Calculated properties

When the (010) surface plane of Li2AgBr3 in C2/m, monoclinic (thickness t = 12.0 Å) is calculated with DFT-PBE, the mean distance to the nearest neighbour is 2.627 Å, the distance between the film's outermost nuclei is 10.12 Å and the shortest distance between two atoms is 2.473 Å.

We ran PET-OMat-S (machine-learned potential) on Sc2InAlN4 in R-3m, rhombohedral and found that its shear modulus (Hill average) is 108.7 GPa, its Young's modulus (Hill average) is 275.0 GPa, its elastic constant C11 is 370.2 GPa, its elastic constant C12 is 130.1 GPa, its elastic constant C13 is 88.48 GPa and its elastic constant C33 is 401.1 GPa.

We ran MS2 on potassium aluminium molybdate in P-3m1, trigonal and found that its calculated band gap is 4.14 eV.

We ran DFT-PBEsol on AlInN2 in P-4m2 and found that its volume is 12.8 Å³/atom.

We ran DFT-PBE on the Se_Te defect in indium(II) telluride in I4/mcm, tetragonal (6.25% Se doping, +1% biaxial strain in the (001) plane) and found that its calculated gap between filled and empty levels is 0.000 eV.

When LiSbS2 in P21/m, monoclinic is calculated with DFT-r2SCAN, the calculated band gap is 0.49 eV.

We ran DFT-PBEsol on the (10-10) surface plane of zirconium mononitride in P63/mmc, hexagonal (thickness t = 8.2 Å) and found that its mean distance to the nearest neighbour is 2.223 Å, its distance between the film's outermost nuclei is 6.865 Å and its shortest distance between two atoms is 2.188 Å.

Measurements on ZrO2 (phase not stated) find an electron affinity of 2.5 eV. When the (100) surface plane of polar orthorhombic zirconium oxide (thickness t = 10.4 Å) is calculated with DFT-PBE, the electron affinity is 3.65 eV.